Simulation summary

[MACE-MPA-0+D3(BJ) (machine-learned potential)] Mg2CdZnO4 (P3m1), P3m1 site ordering, fraction of unlike pairs = 10%: energy per atom referenced to the P3m1-ordered phase with 40% unlike pairs = 6.286 meV atom⁻¹